Computed values

Calculations on ZnCd2Hg2Se5 [I-4m2] with HSE yield a calculated band gap of 0.78 eV. Calculations on monoclinic calcium acetylide-III with r²SCAN+rVV10 yield a net moment of 0.00 μB per atom. With r²SCAN+rVV10, we obtain for BiSc2O [P4/nmm] a volume of 18.5 Å³ per atom. With r²SCAN, we obtain for Ca4GaSi3 [Pmm2] a density of 2.68 g/cm³, an energy above competing phases of -2 meV/atom, a cohesive energy of 3.76 eV/atom and a states at Fermi level of 0.22 per eV per atom.